Computed values

Compound	Symmetry	Functional	Remark	Enthalpy of mixing ΔH_mix from the I4/mmm end members LaLu2Ga2 and LaZr2Ga2 [meV/atom]
Ga2ZrLuLa	F222, #22	vdW-DF-C09	doubtful: it includes the strain energy of another functional's geometry	36.73